Computed values

According to hybrid DFT (HSE06), the (010) surface of Sr2CaGa2Ge2 (Immm) (11.6 Å thick film) (remark: doubtful: it includes the strain energy of another functional's geometry) has a surface energy of 0.88 J m-2.